Simulation summary

3C-SiC [F-43m], Fe on C's site, charge +2, 2 unpaired electrons, Fe relaxed off the site, like an interstitial beside a vacancy, no free-carrier scattering | PBEsol (partly with r2SCAN force constants) + T-matrix and Boltzmann transport (remark: the same calculation in r2SCAN missed its lab check on dopants that give free carriers; the defect's scattering is probably a little low; leaves out scattering by the defect's spin or reorientation; may not be converged in the phonon mesh; rough, as it's largely extrapolated to long waves; from a small supercell, whose images affect the defect strongly; rough, as it relaxed to another structure than r2SCAN's; that move may be an artifact of one k-point; rough, as its distortion may be an artifact of one k-point; sensitive to a small gap between the defect's levels) | lattice thermal conductivity κ_L (300 K, 1e21 defects/cm³) 52.0 W m⁻¹ K⁻¹